## free-standing (010) slab of polar orthorhombic (Pca21) Hf0.5Zr0.5O2 with 6 cation layers, polar axis c, Hf and Zr in alternate planes, 2×1 cell, bare, doped with 1 Ge for Hf per 53 Å² cell, dopants in the outermost cation layer
one-shot HSE06 on r2SCAN+rVV10 orbitals and geometries results
remark: the same calculation in r2SCAN+rVV10 missed its lab check
energy change on moving Ge from the film's middle to the site, negative if favorable: -0.763 eV per Ge